## V5Al2 (space group C2/m)
r2SCAN results
11 component of the elastic stiffness tensor in Voigt notation: 226 GPa
12 component of the elastic stiffness tensor in Voigt notation: 105 GPa
13 component of the elastic stiffness tensor in Voigt notation: 83.0 GPa
22 component of the elastic stiffness tensor in Voigt notation: 175 GPa
23 component of the elastic stiffness tensor in Voigt notation: 102 GPa
33 component of the elastic stiffness tensor in Voigt notation: 214 GPa

## GaCo₄CuS₈ (space group #216)
r2SCAN results
bulk modulus: 120 GPa